Computed values

[SCAN+rVV10] cubic AuPt6Sb (space group No. 225): mean density of states in a window of roughly ±0.2 eV centred on EF = 0.794 states/eV per atom
[BLYP] FeAuF6 (space group R-3), +0.8% biaxial strain in the (10-10) plane: magnetization M = 0.38 Bohr magnetons per atom
[DFT-HSE06] cubic Al7Nb (space group No. 225): mean density of states in a window of roughly ±0.2 eV centred on EF = 0.493 states/eV per atom
[PET-OMat-S+D3(BJ) (machine-learned potential)] monoclinic AlGa3N2P2 (space group No. 8), [010] axis strained uniaxially by -0.75% (remark: without LO-TO splitting): ω_max(Γ) = 562 cm⁻¹
[DFT-r2SCAN] BaSrAgBi (space group F-43m), +4.5% biaxial strain in the (111) plane, other dimensions held: theoretical smallest valence-to-conduction band gap at the same k-point = 0.575 eV
[rev-vdW-DF2] tetragonal CaSbY (space group No. 129), with the lattice vectors of CaScSb: mean density of states in a window of roughly ±0.2 eV centred on EF = 0.977 states/eV per atom
[DFT (LDA)] monoclinic GaP4Sr2Tl3 (space group No. 8) (remark: doubtful: it includes the strain energy of another functional's geometry): mixing energy relative to SrGa2P2 and SrTl2P2 in the R-3m structure = 10.85 meV per atom
[DFT-r2SCAN] Os3RuSe8 (space group R-3): ρ_calc = 10.13 g/cm³, mean NN distance = 2.484 angstrom, a = 8.459 angstrom, unit-cell parameter c = 10.34 angstrom, average distance from Ru to its 6 nearest neighbors = 2.489 angstrom, average distance from Os to its 6 nearest neighbors = 2.485 angstrom